rev-vdW-DF2 gives Rh(acac)(cod) adsorbed on Rh(211) precovered with 5.6 Al per nm² (1.78 nm² cell, acac: acetylacetonate, cod: 1,5-cyclooctadiene) (remark: it may split as it lands) a max. C-O bond length (adsorbate) of 1.48 angstrom and a max. Rh-C bond length (adsorbate) of 2.17 angstrom.